Calculations on carbon substituting for oxygen near the interface of amorphous SiO2 on amorphous InGaZnO4, model 2 (1.7 Å deep in a-SiO2, measured from interface 1) with HSE (remark: one site in one model; one charge is only metastable; this method missed its lab check) yield a defect level (+1/0) above E_V of a-InGaZnO4 of 3.44 eV.